Simulation summary

r2SCAN+rVV10 run on bare Pd(111), surface Pd atom (bonded to 9 Pd, and to Zn of the adsorbate; level with the adsorbate-free surface's top heavy atom; one of 3 alike) beside the adsorbed product of the step ZnEt2 → ZnEt* + Et*, coverage 0.95 per nm² (remark: the product may have lower forms) finished: shortest Pd-Pd bond distance = 2.73 Å, max. Pd-Pd bond distance = 2.79 Å, length of the Pd-Zn bond to the adsorbed species = 2.52 Å